Computed values

formula & symmetry & system & theory & result \\
\hline
ordered Cs₀.₂₅Rb₀.₂₅K₀.₅SrBi & I4mm & -0.8% biaxial strain parallel to (001) & r2SCAN & lattice parameter a 8.051 Å; c-axis lattice parameter 17.56 Å; theoretical density 4.328 g/cm³; average distance from each atom to its closest neighbor 3.475 Å; smallest first-neighbour distance of potassium 3.649 Å; first-shell K bond distance (max.) 3.649 Å \\
C₄H₅BrAtN₃ & P1̄ & - & optB86b-vdW & calculated band gap 1.70 eV \\